Compound  Space group  System  lab value  Theory  Work function φ [eV]
Hf3Zr2Ni2  C2/m, no. 12  (40-1) surface plane, spin-restricted  -  DFT-r2SCAN  4.31
YCo3GeB  P6/mmm, no. 191  (10-11) surface plane  -  DFT-r2SCAN  3.92
Co3Si  P63/mmc, no. 194  (10-10) surface plane, spin-restricted  -  DFT-PBEsol  4.87
Ta5B6  Cmmm  (101) surface  -  DFT-r2SCAN  4.29
AlB2-type manganese diboride  -  (11-23) surface plane  MnB2 (P6/mmm): work function = 4.14 eV (thermionic constant term, thermionic emission)  DFT-r2SCAN  4.70
hexagonal MnNiGa  P63/mmc, no. 194  (10-12) surface plane  -  DFT-r2SCAN  4.52
Sc5Te4  I4/m, no. 87  (120) surface plane  -  DFT-r2SCAN  3.25
Mn2CoPb  Imm2  (110) surface  -  DFT-r2SCAN  4.03
L10 titanium aluminide  -  (101) surface plane  -  DFT-r2SCAN  4.36
Ti4Zn2O  Fd-3m, no. 227  (100) surface plane  -  DFT-r2SCAN  3.96
Cu2Te3  C2/m, no. 12  (112) surface plane  -  r²SCAN+rVV10  4.99